crystal & space group & system & functional & remark & result \\
\hline
Al(iPr-amd) adsorbed on Al-terminated NiAl(100) & - & iPr-amd: N,N'-diisopropylacetamidinate & r²SCAN+rVV10//rev-vdW-DF2 & the same calculation in rev-vdW-DF2 missed its lab check & E$_{f}$ (vs. Al(s), CH$_{4}$(g), NH$_{3}$(g), H$_{2}$(g)) 4.90 eV \\
the gas-phase reaction Ru(acac)2(CO) + SiH3OH → RuH(OSiH3)(acac)2(CO) & - & second reactant: a molecular model of a lone silanol, in its smallest model; surface modeled: silica; acac: acetylacetonate & PBE0-D3(BJ)//ωB97X-D3(BJ) & not checked against measurements & H(TS) − H(separated reactants) at 298 K on the singlet (S = 0) surface 116.7 kJ/mol \\
CH$_{3}$O(ads) on Ir(100) & - & 1.19 nm² surface supercell & rev-vdW-DF2 & a forced packing, past saturation & surface work function at 10.9 adsorbates/nm² 3.42 eV; mean Bader charge per adsorbate at 10.9 per nm² -0.43 e \\
Al,Cl-codoped polar orthorhombic ZrO$_{2}$ (Pca2₁) with Al on 3.12% of cation sites and Cl on 1.56% of anion sites & - & zero stress, single Zr$_{31}$AlO$_{63}$Cl SQS, single domain, axis 1 ∥ long axis, axis 3 ∥ P (fluorite reference) & LDA & not checked against measurements & elastic modulus C44 85 GPa; elastic modulus C55 84 GPa; elastic modulus C66 121 GPa \\
dehydrated amorphous SiO$_{2}$ with strained, exposed Si sites and 1.4 free OH/nm² & - & C atom (bonded to H and 2 C; C-C 1.36 to 1.44 Å; one of 2 alike) of intact adsorbed MgCp2, 0.69 nm⁻² coverage & PBEsol ΔSCF on r²SCAN+rVV10 geometries & its lab check passed, but had no case like this; one small patch, and a learned potential made the glass; the surface is metastable, as it has a lower form; partly dissociated, with a bond stretched by over 18%; at best metastable, as a reacted form is lower & C 1s core-level binding energy (CLBE, from the surface's pre-adsorption vacuum level, aligned to one measured peak) 290.75 eV \\
wurtzite AlN & P63mc & Tc on Al's site, charge +1, spin 1/2, about Cs symmetry & r²SCAN on HSE06 geometries & - & spin population summed over all Al atoms 0.05 electrons; spin population summed over all N atoms 0.18 electrons; spin population summed over all Tc atoms 0.77 electrons \\
AlEt3 adsorbed on hydroxylated β-Ga2O3(010), with 5.8 terminal OH and 5.8 bridging OH per nm² & - & adsorbed without dissociation, 0.73/nm² & r²SCAN+rVV10 & - & net QTAIM charge of the adsorbate 0.04 e; adsorption-induced vacuum level shift 0.87 eV \\
gas-phase reaction SnH$_{3}$Cl + H$_{2}$ → SnH$_{4}$ + HCl & - & - & PW6B95-D3(BJ)//ωB97X-D3(BJ) & - & molar reaction enthalpy Δ$_{r}$H at T = 298 K 75.1 kJ/mol \\
ordered Hf$_{0.5}$Zr$_{0.5}$O$_{2}$ & Pc, #7 & N replacing O complexed with La replacing Zr, polar orthorhombic phase, Hf and Zr in alternate (001) planes, charge +1, spin 1/2, on the O site with 2 Hf and 2 Zr at a mean 2.19 Å, about C1 symmetry, nucleus: La with 7 O at 2.26 to 2.73 Å and 1 N at 2.67 Å, part of the defect, 2.67 Å from the atom with the most spin & HSE06 & - & spin density integrated over the atom's Voronoi cell 0.003 electrons; d-orbital spin population in the atom's PAW sphere 0.001 electrons; f-orbital spin population in the atom's PAW sphere 0.001 electrons \\
bare θ-TaN(0001), ending in Ta & - & surface Ta atom (bonded to 3 N, and to F of the adsorbate; 0.1 Å above the adsorbate-free surface's top heavy atom; one of 5 alike) beside reacted MoF6 (split into F4Mo (on Ta) and 2 × F (on Ta)), 1.12 nm⁻² coverage & r²SCAN ΔSCF on r²SCAN+rVV10 geometries & its lab check passed, but had no case like this; the surface is metastable, as it has a lower form; its calibration, in a metal, may not carry over; other products may be lower & Ta 4f7/2 core-level binding energy relative to E$_{F}$ (calibrated against one experimental peak) 23.08 eV \\
oxygen interstitial near the heterointerface of an amorphous HfO$_{2}$ film on amorphous In$_{3}$GaZn$_{2}$O$_{8}$ & - & 4.3 Å into amorphous In$_{3}$GaZn$_{2}$O$_{8}$ from interface 2, bonded to 1 In + 2 O at charge +2 and to 3 In + 1 Zn at charge -2 & HSE06 & one site in one model; includes a wider rearrangement of the stack; not converged with the cell's size; its depth differs with its charge; this method missed its lab check & Hubbard U of the defect level, U_eff, with q = 0 as the middle charge state 1.50 eV \\
a 2-atom Sn cluster on Si(100)-(2×1), with one H on each dimer atom & - & lowest heaped or upright form & r²SCAN+rVV10 & - & d$_{min}$(Sn-Sn) in the cluster 2.77 Å; distance to the nearest surface H atom 2.93 Å; cluster charge by Bader (QTAIM) partitioning 0.19 e; cluster-projected net spin moment, Hirshfeld scheme 1.7 μ_B; adhesion energy relative to the free cluster frozen in its supported geometry (positive = bound) 0.58 eV \\
substitutional N on an O site near the amorphous HfO$_{2}$/amorphous InGa$_{3}$Zn$_{2}$O$_{8}$ interface & - & 6.4 Å into the amorphous InGa3Zn2O8 from interface 1, at a site bonded to 2 Ga + 1 In, Fermi level at the VBM of amorphous InGa3Zn2O8, against N2 molecules and O2 molecules & r2SCAN & one site in one model; not checked against measurements & formation energy, charge state +1 3.79 eV; formation energy, charge state 0 4.34 eV; formation energy, charge state -1 5.32 eV \\
oxygen vacancy with incorporated fluorine near the interface between amorphous La$_{2}$O$_{3}$ and the amorphous SiO$_{2}$ beneath it & - & at a depth of 0.5 Å in amorphous La$_{2}$O$_{3}$ from interface 1 & HSE06 & one site in one model; not checked against measurements & defect passivation energy, F$_{2}$ molecule reference, mid-gap Fermi level of amorphous La$_{2}$O$_{3}$ (negative = energy released) -5.72 eV; reaction energy for passivating the defect with HF and liberating 1/2 H$_{2}$, Fermi level at the middle of the amorphous La$_{2}$O$_{3}$ band gap (exothermic negative) -2.81 eV \\
a-InGaZnO (In:Ga:Zn = 2:1:1) & - & In atom (neighbours O at 2.17, 2.19, 2.20, 2.24 and 2.26 Å; H at 1.87 Å; nearest metal Ga at 3.15 Å; 1.87 Å from the defect) at an O vacancy with one H 2.2 Å away (charge -1; as H on metal; the missing O was bonded to 1 In and 2 Ga; the metals nearest to the vacant site are Ga at 1.0 Å, Ga at 1.8 Å, In at 2.7 Å, In at 3.0 Å and Zn at 3.4 Å) & LAK ΔSCF on r²SCAN geometries & not checked against measurements; a learned potential made the glass; metals trap two of the electrons, and in HSE06 such forms are almost never as stable as charge +1; without the cell's charged background, about 0.2 eV higher per unit of positive charge & In 3d binding energy relative to the average for indium in the defect-free film -0.09 eV \\
zincblende Si$_{0.5}$Ge$_{0.5}$ & - & Ni replacing Si, an ordered alloy, charge +1, spin 1/2, about C3v symmetry, nucleus: Ge with 4 Si at 2.40 Å, 6.04 Å from the atom with the most spin, mean of 3 alike & PBEsol on HSE06 geometries & sensitive to the k-mesh & spin density integrated over the atom's Voronoi cell 0.023 electrons \\